PBEsol run on A15 Nb3Al finished: density of states within about 0.4 eV of the Fermi level = 1.279 states/eV per atom
PBEsol run on CrSi2 (space group I4/mmm) finished: density of states within about 0.4 eV of the Fermi level = 0.161 states/eV per atom
r2SCAN run on Ba3Al2Si2 (space group Immm), Ge_Si, x_Ge = 25% finished: density of states within about 0.4 eV of the Fermi level = 0.419 states/eV per atom
PBEsol run on PdPtTe2 (space group Pm), Al_Pt (site 2 of 3), x_Al = 25% finished: density of states within about 0.4 eV of the Fermi level = 0.293 states/eV per atom
PBE run on Sc4IrCuAl2 (space group R-3m), neutral v_Al, +0.5% biaxial strain in the (0001) plane (cubic {111}), 32-atom supercell finished: density of states within about 0.4 eV of the Fermi level = 0.650 states/eV per atom
r2SCAN run on In4GaSb5 (space group R3m), neutral Ga_i, 30 atoms/cell (remark: doubtful) finished: density of states within about 0.4 eV of the Fermi level = 0.129 states/eV per atom
AM05 run on skutterudite-type NiSb3, Fe_Ni, x_Fe = 12.5% (remark: doubtful) finished: density of states within about 0.4 eV of the Fermi level = 0.448 states/eV per atom
PBEsol+D3 run on Mg4Ag5Cd (space group P4/mmm) finished: density of states within about 0.4 eV of the Fermi level = 0.277 states/eV per atom